Simulation summary

HSE06 gives Ag3Cu3Ti4 (No. 38) (remark: not the ground state; doubtful: the cell and its end members may not have kept one structure) an energy of mixing ΔE_mix (reference states: Ti2Cu3 and Ti2Ag3, both in space group I4/mmm) of 51.72 meV atom⁻¹. optB88-vdW gives Sb3SnTe4Y8 (No. 166) a N(E) within ~0.4 eV of E_F of 0.367 states/eV per atom. PET-MAD-S 1.6 (machine-learned potential) gives a Sr_{Ba} center in BaGa2Pt2 (No. 139) (1 in 5) a ΔE_sub of -0.09 eV. PBEsol predicts that a V_{Al}^{0} center (next to 6 Al, 2 La and 4 Sc) in Al8LaSc3 (No. 156) (36-atom cell) has a N(E) within ~0.4 eV of E_F of 0.652 states/eV per atom.